DFT results

crystal; space group; case; method; remark; result
monoclinic HfO2; -; Co replacing Hf (Co(Hf)), q = -2, 3 unpaired e⁻, directional avg., excl. free-carrier scattering; PBEsol (partly with r2SCAN force constants) + T-matrix and Boltzmann transport; "the same calculation in r2SCAN missed its lab check on dopants that give free carriers; the defect's scattering is probably a little low; leaves out scattering by the defect's spin or reorientation; the host's anharmonic force constants fit less well than usual"; "lattice thermal conductivity at 300 K (1e17 defects/cm³) 13.1 W/(m K); lattice thermal conductivity at 300 K (1e18 defects/cm³) 13.1 W/(m K); lattice thermal conductivity at 300 K (1e19 defects/cm³) 12.9 W/(m K); lattice thermal conductivity at 300 K (1e20 defects/cm³) 11.0 W/(m K); lattice thermal conductivity at 300 K (1e21 defects/cm³) 6.11 W/(m K)"
rutile GeO2; -; Al at an interstitial site (Al(i)), charge state +3, free-carrier scattering neglected, directionally averaged; PBEsol (partly with r2SCAN force constants) + T-matrix and Boltzmann transport; "the same calculation in r2SCAN missed its lab check on dopants that give free carriers; the defect's scattering is probably a little low"; "lattice thermal conductivity at 300 K (1e17 defects/cm³) 44.9 W/(m K); lattice thermal conductivity at 300 K (1e18 defects/cm³) 44.5 W/(m K); lattice thermal conductivity at 300 K (1e19 defects/cm³) 41.3 W/(m K); lattice thermal conductivity at 300 K (1e20 defects/cm³) 27.6 W/(m K); lattice thermal conductivity at 300 K (1e21 defects/cm³) 11.3 W/(m K)"
wurtzite GaN; P63mc; Re on Ga's site, charge +2, 2 unpaired electrons, no free-carrier scattering, 1e20 defects/cm³, averaged over directions; r2SCAN + T-matrix and Boltzmann transport; "this method missed its lab check on dopants that give free carriers; leaves out scattering by the defect's spin or reorientation"; lattice thermal conductivity at 300 K (with only the defect's mass change) 114 W/(m K)
4H-SiC; P63mc; Re replacing C (Re(C)), 4H, C k site, charge state +1, 2 unpaired electrons, off-site Re, free-carrier scattering neglected, defect concentration 1×10²⁰ cm⁻³, directionally averaged; PBEsol (partly with r2SCAN force constants) + T-matrix and Boltzmann transport; "the same calculation in r2SCAN missed its lab check on dopants that give free carriers; the defect's scattering is probably a little low; leaves out scattering by the defect's spin or reorientation; from a small supercell, whose images affect the defect strongly"; lattice thermal conductivity at 300 K (with only the defect's force-constant change) 220 W/(m K)
alpha-Al2O3; -; Bi on Al's site, charge +2, no free-carrier scattering, 1e20 defects/cm³, averaged over directions; PBEsol (partly with r2SCAN force constants) + T-matrix and Boltzmann transport; "the same calculation in r2SCAN missed its lab check on dopants that give free carriers; may not be converged in the phonon mesh"; lattice thermal conductivity at 300 K (with only the defect's mass change) 25.5 W/(m K)
diamond (C); -; Ba substitutional (Ba(C)), -2 charge state, 1 × 10²⁰ defects per cm³, excluding phonon scattering by free carriers; PBEsol (partly with r2SCAN force constants) + T-matrix and Boltzmann transport; "the same calculation in r2SCAN missed its lab check on dopants that give free carriers; from a small supercell, whose images affect the defect strongly"; "lattice thermal conductivity at 300 K (with only the defect's mass change) 514 W/(m K); lattice thermal conductivity at 300 K (with only the defect's force-constant change) 566 W/(m K)"
ZnInGaO4; R3m; Be replacing Ga (Be(Ga)), ordered structure, charge state +1, phonon-carrier scattering neglected, defect concentration 1×10²⁰ cm⁻³, directionally averaged; HSE06 (partly with r2SCAN force constants) + T-matrix and Boltzmann transport; "the same calculation in r2SCAN missed its lab check on dopants that give free carriers; the defect's scattering is probably a little low; the real, disordered material conducts heat much less well"; lattice thermal conductivity at 300 K (with only the defect's force-constant change) 18.3 W/(m K)
β-Si3N4; -; As replacing N (As(N)), defect in charge state -2 on the 6h N site, As in off-site relaxation, free carriers not counted as phonon scatterers, 1×10²⁰ cm⁻³, directional average; HSE06 (partly with r2SCAN force constants) + T-matrix and Boltzmann transport; "the same calculation in r2SCAN missed its lab check on dopants that give free carriers; the defect's scattering is probably a little low; may not be converged in the phonon mesh; this method makes the pure crystal's conductivity far too high"; lattice thermal conductivity at 300 K (with only the defect's force-constant change) 87.6 W/(m K)
alpha-Ga2O3; -; Ni at an interstitial site (Ni(i)), q = +2, 2 unpaired e⁻, directional avg., excl. free-carrier scattering; r2SCAN + T-matrix and Boltzmann transport; "this method missed its lab check on dopants that give free carriers; the defect's scattering is probably a little low; leaves out scattering by the defect's spin or reorientation"; "lattice thermal conductivity at 300 K (1e17 defects/cm³) 16.3 W/(m K); lattice thermal conductivity at 300 K (1e18 defects/cm³) 16.3 W/(m K); lattice thermal conductivity at 300 K (1e19 defects/cm³) 15.9 W/(m K); lattice thermal conductivity at 300 K (1e20 defects/cm³) 13.4 W/(m K); lattice thermal conductivity at 300 K (1e21 defects/cm³) 7.58 W/(m K)"
GaSb; -; Hf replacing Ga (Hf(Ga)), +1 charge state, 1 × 10²⁰ defects per cm³, excluding phonon scattering by free carriers; PBEsol (partly with r2SCAN force constants) + T-matrix and Boltzmann transport; "the same calculation in r2SCAN missed its lab check on dopants that give free carriers; the defect's scattering is probably a little low; the host's gap nearly or wholly closes in this functional"; "lattice thermal conductivity at 300 K (free paths limited by boundaries to 20 nm) 2.87 W/(m K); lattice thermal conductivity at 300 K (free paths limited by boundaries to 100 nm) 4.93 W/(m K); lattice thermal conductivity at 300 K (free paths limited by boundaries to 1000 nm) 7.66 W/(m K)"
ZnTe; -; vacancy on the Zn sublattice, q = -2, no scattering by free electrons or holes; r2SCAN + T-matrix and Boltzmann transport; "this method missed its lab check on dopants that give free carriers; the defect's scattering is probably a little low; a lower structure may have been missed; this charge state may not be the stable one"; "lattice thermal conductivity at 300 K (1e17 defects/cm³) 18.1 W/(m K); lattice thermal conductivity at 300 K (1e18 defects/cm³) 17.9 W/(m K); lattice thermal conductivity at 300 K (1e19 defects/cm³) 16.3 W/(m K); lattice thermal conductivity at 300 K (1e20 defects/cm³) 10.2 W/(m K); lattice thermal conductivity at 300 K (1e21 defects/cm³) 3.61 W/(m K)"
Si; -; B at an interstitial site (B(i)), -1 charge state, 1 × 10²⁰ defects per cm³, excluding phonon scattering by free carriers; r2SCAN + T-matrix and Boltzmann transport; "this method missed its lab check on dopants that give free carriers; rough, as its electronic state depends on the k-points"; lattice thermal conductivity at 300 K (with only the defect's force-constant change, as if it had no mass) 74.0 W/(m K)